Computed values

At the RPBE//rev-vdW-DF2 level, O2(ads) → 2 O(ads) on acac-covered Ru(0001) (1.9 ligands nm⁻²) (1.59 nm² cell, acac: acetylacetonate) (remark: an adsorbed state may be short-lived; no saddle, as the path falls straight to the products) shows an E_a along the proposed path (from the adsorbed reactant) of 0.04 eV.
According to r2SCAN+rVV10//rev-vdW-DF2, Al(CH3)F2 adsorbed on the Rh (111) facet (remark: the same calculation in rev-vdW-DF2 missed its lab check on binding energies; some starts fell apart, so it may be short-lived; the slab's lower magnetic state isn't used) has a free energy of adsorption with harmonic vibrational contributions at 200 °C and 10 Pa of -0.35 eV, a free energy of adsorption with harmonic vibrational contributions at 300 °C and 10 Pa of -0.10 eV and a free energy of adsorption with harmonic vibrational contributions at 400 °C and 10 Pa of 0.15 eV.
At the r2SCAN level, O at an interstitial site in amorphous In-Ga-Zn oxide (In:Ga:Zn = 3:1:2 at. ratio) (site where it relaxes to a peroxide ion in the 0 charge state, with one O coordinated to In at 2.15 and 2.17 Å and the other to Zn at 2.00 Å and In at 2.26 Å) (remark: a learned potential made the glass; not checked against measurements, and a related check on crystals missed; the RPA puts such levels lower in energy; one site in one model) shows a (0/2−) defect level below the bottom of the conduction band of 0.67 eV.
At the transition-state theory on HSE06-D3(BJ)//r2SCAN+rVV10 level, the reaction H* + H* → H2(g) (recombinative desorption) at the two atoms of one dimer (Ge-H and Ge-H) on otherwise clean Ge(001)-2×1, strained by +1.5% in its plane (2.64 nm² cell) (remark: r2SCAN+rVV10 missed its lab check on barriers) shows a log10 of the rate constant in s⁻¹ at 300 °C of -3.1, a log10 of the rate constant in s⁻¹ at 400 °C of -0.5 and a log10 of the rate constant in s⁻¹ at 500 °C of 1.3.
According to ωB97M(2)//PBE0-D3(BJ), the gas-phase reaction TiCl3(NH2) → TiCl2(NH2) + Cl has a bond dissociation enthalpy at 298 K of 389.8 kJ/mol.
According to r2SCAN, (111) cleavage through a layer of substitutional Re on Al sites in Al (Fm-3m, No. 225) (3.63 Re atoms/nm² (1 per 4 primitive surface cells), charge-neutral supercell, cleaved between atomic layers 2.30 Å apart) has an unrelaxed separation energy at an opening displacement of 2.2 Å of 2.164 J/m² and a rigid separation energy in the large-separation limit of 2.408 J/m².
At the optB88-vdW//rev-vdW-DF2 level, CH3C(CH3)OH(ads) → CH3C(CH3)O(ads) + H(ads) on the W(110) surface (remark: the same calculation in rev-vdW-DF2 missed its lab check) shows an activation barrier relative to the adsorbed reactant of 0.64 eV.
At the ωB97M-V without VV10//ωB97X-D3(BJ) level, gaseous HtBu-amd (name: N,N'-di-tert-butylacetamidine) shows a permanent dipole moment of 2.18 D and an electronic contribution to the mean static polarizability of 21.3 Å3.